Computed values

When orthorhombic MgNb$_{2}$O$_{5}$ (Cmcm, #63) is calculated with DFT (r2SCAN), the mean atomic volume is 12.4 Å3/atom.
When tetragonal WCoCuAl (P4mm, #99) is calculated with EAM (force field) (remark: doubtful: it relaxed to a cell whose proportions differ from the given one's by over 8%), the mean atomic volume is 13.9 Å3/atom.
When tetragonal GaAl$_{2}$N$_{2}$P (I$\bar{4}$m2, #119) is calculated with DFT (PBEsol), the mean atomic volume is 13.6 Å3/atom.
When triclinic LiInSnTe$_{3}$Se (P1, #1) is calculated with PBE0-1/3, the mean atomic volume is 33.2 Å3/atom.